DFT results

When hole carriers in Sr2CrO5 [C2/m] is calculated with r2SCAN + spin-orbit coupling (remark: The undoped crystal's own electrons and holes change the coefficient by 10 μV/K or more up to 10¹⁹ per cm³ at 900 K, and the second set's often at heavier doping and lower temperature too. Those values hang on the gap, and on giving electrons and holes the same relaxation time. r2SCAN usually makes a gap too narrow. HSE06 gives these bands a gap of 2.13 eV), the highest power factor over relaxation time (300 K) is 13 ×10¹⁰ W/(m K² s), the highest power factor over relaxation time (600 K) is 20 ×10¹⁰ W/(m K² s) and the highest power factor over relaxation time (900 K) is 23 ×10¹⁰ W/(m K² s).